{"formula": "orthorhombic MoN", "sg": "Pnma, No. 62", "case": "migration of the O interstitial, stable configuration: substitutional O on the N sublattice plus the ejected N atom", "xc": "PBEsol on rescaled r2SCAN geometries", "remark": "not checked against measurements; the lowest interstitial has a host atom off its site, which may take a high barrier to reach; in the undisturbed crystal it would dissolve less, bind to vacancies much more strongly and perhaps move faster; the small cell strains the saddle, raising its energy; one hop wasn't confirmed by a DFT saddle, so a barrier may be higher; a lower path may have been missed; reaching this path from the most stable site may cost more", "migration barrier for 3D diffusion without ZPE correction [eV]": 3.28, "3D diffusion barrier with r2SCAN zero-point correction [eV]": 3.31}
{"formula": "trigonal Ni2Al3", "sg": "P-3m1, No. 164", "case": "migration of the Br interstitial, stable configuration: substitutional Br on the Ni sublattice plus the ejected Ni atom", "xc": "r²SCAN", "remark": "not checked against measurements; the lowest interstitial has a host atom off its site, which may take a high barrier to reach; reaching this path from the most stable site may cost more", "migration barrier for 3D diffusion without ZPE correction [eV]": 2.87, "activation barrier for 3D migration including zero-point vibrational energy [eV]": 2.86}
{"formula": "orthorhombic Ni2Si", "sg": "Pnma, No. 62", "case": "migration of the P interstitial, stable configuration: substitutional P on the Si sublattice plus the ejected Si atom", "xc": "PBEsol on rescaled r2SCAN geometries", "remark": "not checked against measurements; the lowest interstitial has a host atom off its site, which may take a high barrier to reach; in the undisturbed crystal it would dissolve less, bind to vacancies more strongly and perhaps move faster; the small cell strains the saddle, raising its energy; reaching this path from the most stable site may cost more", "migration barrier for 3D diffusion without ZPE correction [eV]": 1.08, "3D diffusion barrier with r2SCAN zero-point correction [eV]": 1.06}
{"formula": "TiN", "sg": "Fm-3m", "case": "C migration by the interstitial mechanism, at rest C takes a site of N and pushes that atom out", "xc": "r2SCAN+rVV10 on rescaled r2SCAN geometries", "remark": "not checked against measurements; a lower path may have been missed", "migration barrier for 3D diffusion without ZPE correction [eV]": 1.94, "3D diffusion barrier with r2SCAN zero-point correction [eV]": 1.91}
{"formula": "hexagonal Ta2AlC", "sg": "P6_3/mmc, No. 194", "case": "migration of the Cl interstitial", "xc": "RPBE on rescaled r2SCAN geometries", "remark": "not checked against measurements", "migration barrier for 3D diffusion without ZPE correction [eV]": 5.89, "3D diffusion barrier with r2SCAN zero-point correction [eV]": 5.89}